DFT results

W2CoIr in P4/mmm | DFT (r2SCAN) | bulk modulus K 297 GPa